DFT results

transition-state theory on HSE06-D3(BJ)//r2SCAN+rVV10 predicts that the reaction H(g) + CH3* → CH2* + H2(g) (abstraction by a radical) at a surface C atom on diamond (110) (H-terminated apart from the reacting site) (H on an adjacent C, 1.07 nm² surface cell) (remark: r2SCAN+rVV10 missed its lab check on barriers) has a log10 of the rate of crossing the barrier in s⁻¹ (from the gas at 1 Torr, per free site, 700 °C) of 4.3, a log10 of the rate of crossing the barrier in s⁻¹ (from the gas at 1 Torr, per free site, 900 °C) of 4.4 and a log10 of the rate of crossing the barrier in s⁻¹ (from the gas at 1 Torr, per free site, 1100 °C) of 4.4.

RPBE ΔSCF on r2SCAN+rVV10 geometries gives a C atom (in CO; bonded to O, and to 4 W of the surface) of the adsorbed product of the step W(CO)5* → W(CO)4* + CO* (earlier: W(CO)6 dissociates at its bond to CO) on bare W(110) surface (surface coverage 0.88 nm⁻²) (remark: its lab check passed, but had no case like this; the product may have lower forms) a core-level C 1s binding energy (from the Fermi level, calibrated to one measured line) of 284.69 eV.